{"compound": "Zr₃Co₂Zn", "space_group": "#123", "system": "neutral nitrogen interstitial, 24-site supercell", "method": "TM", "density of states N(E) averaged over approximately E_F ± 0.4 eV [states/eV per atom]": 0.883}
{"compound": "LaBi₃ (100) surface", "space_group": "#139", "system": "7.1 Å thick layer", "method": "PBEsol", "calculated band gap E_g [eV]": 0.00}
{"compound": "La2PbTiO6", "space_group": "R3", "system": "Bi substituting for Pb, 1 in 4", "method": "HSE06", "calculated energy gap between occupied and unoccupied states [eV]": 1.705, "cell spin magnetic moment [Bohr magnetons]": 1, "largest single-site spin moment (m_max) [Bohr magnetons]": 0.177}
{"compound": "In5Al2N3As4", "space_group": "R3m", "system": "Zn substituting for In (site 5 of 5), 1 in 15", "method": "HSE06", "substitution energy [eV]": -0.22}
{"compound": "TaVSn₂Se₈", "space_group": "#2", "method": "rVV10", "density of states N(E) averaged over approximately E_F ± 0.4 eV [states/eV per atom]": 0.515, "spin polarization near the Fermi level [%]": 29.13, "highest Γ-point phonon frequency of the simulation cell [1/cm]": 226.4, "largest single-site spin moment (m_max) [Bohr magnetons]": 1.268}
{"compound": "CoCuSn₄", "system": "(11-20) slab, roughly 9 Å in thickness, a {110} face of the cubic parent, outermost tin substituted with indium", "method": "r2SCAN", "density of states N(E) averaged over approximately E_F ± 0.2 eV [states/eV per atom]": 0.555}
{"compound": "BaGa₅", "space_group": "#191", "method": "rev-vdW-DF2", "remark": "doubtful: it includes the strain energy of another functional's geometry", "formation enthalpy [eV atom⁻¹]": -0.31}
{"compound": "ZrNi₂Sb", "space_group": "#194", "method": "HSE06", "density of states N(E) averaged over approximately E_F ± 0.4 eV [states/eV per atom]": 0.450}
{"compound": "TiCu₄ (100) surface", "space_group": "#87", "system": "11.6 Å thick layer", "method": "r2SCAN", "mean nearest-neighbor separation [Å]": 2.504, "geometric slab thickness excluding atomic radii [Å]": 10.68, "shortest interatomic distance [Å]": 2.407}
{"compound": "K₂Y₄Cu₄Se₉", "space_group": "#12", "system": "neutral selenium self-interstitial, pure-element reservoirs, 38-atom supercell", "method": "r²SCAN+rVV10", "remark": "doubtful: it includes the strain energy of another functional's geometry", "formation energy E_f [eV]": 0.56}
{"compound": "Ag2In2SO3", "space_group": "Pm", "method": "SevenNet-l3i5 (machine-learned potential)", "highest Γ-point phonon frequency of the simulation cell [1/cm]": 484.6}
{"compound": "Cu₂ZnGeS₂Te₂", "space_group": "#42", "system": "neutral zinc on the tellurium site, pure-element reservoirs, 32-atom supercell", "method": "r2SCAN", "formation energy E_f [eV]": 1.49}
{"compound": "Ag₂HgSnS₄", "space_group": "#31", "method": "HSE06", "calculated widest gap in the density of states around E_F [eV]": 1.084, "calculated energy gap between occupied and unoccupied states [eV]": 1.084, "experiment": "band gap = 1.32 eV (wurtzite-stannite)"}
{"compound": "Cr6GaGe", "space_group": "Pm-3", "system": "Sn substituting for Ga, 1 in 4", "method": "r2SCAN", "density of states N(E) averaged over approximately E_F ± 0.4 eV [states/eV per atom]": 0.710}
{"compound": "Cu4Ga3AlO8", "space_group": "P-3m1", "system": "N substituting for O (site 1 of 4), 12.5% N", "method": "PBEsol", "remark": "doubtful: the moment doesn't fit the electron count, so bands are partly filled on this k-mesh", "cell spin magnetic moment [Bohr magnetons]": 0.667, "largest single-site spin moment (m_max) [Bohr magnetons]": 0.273}
{"compound": "ordered Mg₀.₅Hg₀.₅Se (010) surface", "space_group": "#8", "system": "4.3 Å thick layer", "method": "HSE03", "CBM depth below vacuum [eV]": 3.71}